## CuAu2Te4 (C2/m, No. 12)
DFT-r2SCAN results
elastic constant (C44): 17.6 GPa
elastic constant (C55): 20.2 GPa
elastic constant (C66): 16.6 GPa
elastic constant (C15): -4.6 GPa
elastic constant (C25): -3.2 GPa
elastic constant (C35): -1.4 GPa

## Fr2NaScF6 (Fm-3m, No. 225)
DFT-r2SCAN results
elastic constant (C11): 53.3 GPa
elastic constant (C12): 31.8 GPa
elastic constant (C44): 24.5 GPa

## Mg2Sn3O8 (C2/m, No. 12)
DFT-r2SCAN results
elastic constant (C46): -10.8 GPa

## Ba2ZnGa4Al3 (P-4m2, No. 115)
DFT-r2SCAN results
elastic constant (C11): 92.3 GPa
elastic constant (C12): 25.2 GPa
elastic constant (C13): 40.6 GPa
elastic constant (C33): 92.8 GPa
elastic constant (C44): 40.4 GPa
elastic constant (C66): 37.0 GPa

## La8P3Se4S (R-3m, No. 166)
r2SCAN+rVV10 results
elastic constant (C11): 132 GPa
elastic constant (C12): 40.5 GPa
elastic constant (C13): 59.3 GPa
elastic constant (C33): 113 GPa
elastic constant (C44): 63.2 GPa
elastic constant (C14): -25.7 GPa

## Co2V2O7 (P21/c, No. 14)
r2SCAN+U results
elastic constant (C11): 171 GPa
elastic constant (C12): 71.7 GPa
elastic constant (C13): 76.1 GPa
elastic constant (C22): 182 GPa
elastic constant (C23): 84.6 GPa
elastic constant (C33): 179 GPa

## Sc3Ir4Al (Pmmm)
DFT-r2SCAN results
elastic constant (C44): 93.3 GPa
elastic constant (C55): 105 GPa
elastic constant (C66): 102 GPa

## Co3Pt7 (C2/m, No. 12)
DFT-r2SCAN results
elastic constant (C46): -4.5 GPa

## Ti6Bi2As (P-62m, No. 189)
DFT-r2SCAN results
elastic constant (C11): 174 GPa
elastic constant (C12): 101 GPa
elastic constant (C13): 81.7 GPa
elastic constant (C33): 158 GPa
elastic constant (C44): 58.5 GPa

## Y2IrSn4 (Amm2)
DFT-r2SCAN results
elastic constant (C44): 19.7 GPa
elastic constant (C55): 24.0 GPa
elastic constant (C66): 33.6 GPa

## La3Ag2Al7 (R-3m, No. 166)
DFT-r2SCAN results
elastic constant (C11): 141 GPa
elastic constant (C12): 40.5 GPa
elastic constant (C13): 51.9 GPa
elastic constant (C33): 146 GPa
elastic constant (C44): 55.5 GPa
elastic constant (C14): -6.5 GPa

## MnAsSe4 (C2/m)
r2SCAN+rVV10 results
elastic constant (C44): 47.0 GPa
elastic constant (C55): 13.4 GPa
elastic constant (C66): 7.7 GPa
elastic constant (C15): -1.2 GPa
elastic constant (C25): -0.4 GPa
elastic constant (C35): -15.2 GPa

## Ca4SiP4 (P42/nmc, No. 137)
DFT-r2SCAN results
elastic constant (C11): 112 GPa
elastic constant (C12): 38.9 GPa
elastic constant (C13): 36.5 GPa
elastic constant (C33): 92.4 GPa
elastic constant (C44): 35.8 GPa
elastic constant (C66): 47.5 GPa

## Sc6Ir5 (Immm, No. 71)
DFT-r2SCAN results
elastic constant (C11): 240 GPa
elastic constant (C12): 99.0 GPa
elastic constant (C13): 108 GPa
elastic constant (C22): 272 GPa
elastic constant (C23): 89.7 GPa
elastic constant (C33): 236 GPa

## Ta4Nb5V (P4/mmm)
DFT-r2SCAN results
elastic constant (C11): 245 GPa
elastic constant (C12): 140 GPa
elastic constant (C13): 138 GPa
elastic constant (C33): 253 GPa
elastic constant (C44): 37.3 GPa
elastic constant (C66): 42.7 GPa

## Cu6MnTaSe8 (F-43m, No. 216)
DFT-r2SCAN results
elastic constant (C11): 71.5 GPa
elastic constant (C12): 19.0 GPa
elastic constant (C44): 19.3 GPa

## MnAs4S7 (C2/m)
r2SCAN+rVV10 results
elastic constant (C46): 2.5 GPa

## YRh2B2 (Fddd, No. 70)
DFT-r2SCAN results
elastic constant (C11): 218 GPa
elastic constant (C12): 146 GPa
elastic constant (C13): 190 GPa
elastic constant (C22): 301 GPa
elastic constant (C23): 119 GPa
elastic constant (C33): 235 GPa

## CuTe2 (Pa-3)
DFT-r2SCAN results
elastic constant (C11): 77.0 GPa
elastic constant (C12): 43.5 GPa
elastic constant (C44): 27.1 GPa

## Ba2AuZnN (P21/m, No. 11)
r2SCAN+rVV10 results
elastic constant (C44): 11.9 GPa
elastic constant (C55): 17.8 GPa
elastic constant (C66): 9.3 GPa
elastic constant (C15): 0.2 GPa
elastic constant (C25): 1.1 GPa
elastic constant (C35): 11.2 GPa

## Mg5Ga (Cmmm)
DFT-r2SCAN results
elastic constant (C11): 72.2 GPa
elastic constant (C12): 33.6 GPa
elastic constant (C13): 25.2 GPa
elastic constant (C22): 62.8 GPa
elastic constant (C23): 34.6 GPa
elastic constant (C33): 72.6 GPa

## C14H18CdO12S2 (P-1)
r2SCAN+rVV10 results
elastic constant (C11): 54.2 GPa
elastic constant (C12): 15.5 GPa
elastic constant (C13): 27.0 GPa
elastic constant (C22): 25.4 GPa
elastic constant (C23): 16.6 GPa
elastic constant (C33): 90.0 GPa

## Cu2CdSnSe3S (Cm, No. 8)
DFT-r2SCAN results
elastic constant (C44): 31.0 GPa
elastic constant (C55): 31.1 GPa
elastic constant (C66): 13.4 GPa
elastic constant (C15): -0.3 GPa
elastic constant (C25): 0.3 GPa
elastic constant (C35): -0.1 GPa

## Ag5Au (Amm2, No. 38)
DFT-r2SCAN results
elastic constant (C44): 27.4 GPa
elastic constant (C55): 25.4 GPa
elastic constant (C66): 25.1 GPa

## La6SnP2Te3 (C2/m, No. 12)
r2SCAN+rVV10 results
elastic constant (C11): 141 GPa
elastic constant (C12): 20.3 GPa
elastic constant (C13): 26.4 GPa
elastic constant (C22): 107 GPa
elastic constant (C23): 60.5 GPa
elastic constant (C33): 99.7 GPa

## CrCoNiRh (Pmmm)
DFT-r2SCAN results
elastic constant (C11): 261 GPa
elastic constant (C12): 117 GPa
elastic constant (C13): 127 GPa
elastic constant (C22): 299 GPa
elastic constant (C23): 155 GPa
elastic constant (C33): 305 GPa

## C8H14K2O12 (P21/c, No. 14)
r2SCAN+rVV10 results
elastic constant (C11): 51.5 GPa
elastic constant (C12): 9.5 GPa
elastic constant (C13): 13.5 GPa
elastic constant (C22): 37.6 GPa
elastic constant (C23): 17.7 GPa
elastic constant (C33): 30.5 GPa

## double perovskite Sr2NdSbO6
DFT-r2SCAN results
elastic constant (C11): 213 GPa
elastic constant (C12): 116 GPa
elastic constant (C13): 80.2 GPa
elastic constant (C22): 224 GPa
elastic constant (C23): 74.8 GPa
elastic constant (C33): 249 GPa

## Nb5O9 (P-1)
DFT-r2SCAN results
elastic constant (C24): 9.5 GPa
elastic constant (C25): 6.4 GPa
elastic constant (C26): 29.8 GPa
elastic constant (C34): -10.6 GPa
elastic constant (C35): -16.4 GPa
elastic constant (C36): -17.3 GPa

## Ca2Zn4InGe3 (P-4m2)
DFT-r2SCAN results
elastic constant (C11): 108 GPa
elastic constant (C12): 46.9 GPa
elastic constant (C13): 35.4 GPa
elastic constant (C33): 142 GPa
elastic constant (C44): 27.2 GPa
elastic constant (C66): 30.6 GPa

## BiCuS (P1, No. 1)
DFT-r2SCAN results
elastic constant (C11): 117 GPa
elastic constant (C12): 11.7 GPa
elastic constant (C13): 31.7 GPa
elastic constant (C22): 68.0 GPa
elastic constant (C23): 14.2 GPa
elastic constant (C33): 54.1 GPa

## LaZrNbN3 (P21/m, No. 11)
DFT-r2SCAN results
elastic constant (C11): 447 GPa
elastic constant (C12): 117 GPa
elastic constant (C13): 123 GPa
elastic constant (C22): 348 GPa
elastic constant (C23): 145 GPa
elastic constant (C33): 396 GPa